compound; symmetry; theory; ε_2^inter(0.5 eV); ε_2^inter(0.75 eV); ε_2^inter(1 eV); ε_2^inter(1.25 eV); ε_2^inter(1.5 eV); ε_2^inter(2 eV)
Sr2CuGa3Al4; P-4m2; DFT (r2SCAN); 43; 33; 20; 23; 19; 28